First-principles data

crystal  symmetry  case  functional  photon energy at which the absorption coefficient reaches 10 μm⁻¹ [eV]  R at 589 nm [%]  n at 589 nm  extinction coefficient κ (λ = 589 nm)  n at 193 nm  extinction coefficient κ (λ = 193 nm)  lab value
Zn₃Se₂Te  I4̄m2  uniaxial [100] strain of +3%  HSE06  3.453  21.39  2.721  0.030  2.412  2.471  -
In4AlP3As2  Imm2  -  revTPSS  2.073  37.14  4.055  0.499  1.228  2.501  -
Cd2MgSSe2  P-3m1  -  HSE06  3.417  23.49  2.881  0.004  1.913  2.078  -
α-PbO2-type SnO2  Pbcn  -3% biaxial strain in the (100) plane  PBEsol  3.557  15.50  2.290  0.132  2.186  0.743  unstrained SnO2 (tetragonal, P42/mnm): refractive index = 1.997 (293 K)